{"compound": "As diffusion along the Σ5 (210)[001] symmetric tilt grain boundary in fcc Rh", "method": "DFT-PBEsol", "remark": "the same calculation in r2SCAN missed its lab check", "energy of substitutional As above the most favourable As configuration there [eV]": 0.00, "energy of the As_Rh–V_Rh pair relative to the most stable As state there [eV]": 1.25, "ΔE of the As interstitial or interstitialcy vs. the most stable As configuration there [eV]": 0.59}